DFT results

When Ga on As's site next to O on As's site in zinc-blende GaAs (F-43m) (charge +1, atom: As with 4 Ga at 2.48 to 2.58 Å, 3.6 Å from the defect) is calculated with PBEsol ΔSCF on r2SCAN geometries (remark: such values missed their lab check; the ground state's spin is unsure; one k-point can split like atoms by about 0.3 eV; less sure, as charge may have moved towards the hole), the change in arsenic 3d binding energy from its perfect-crystal value is 0.26 eV.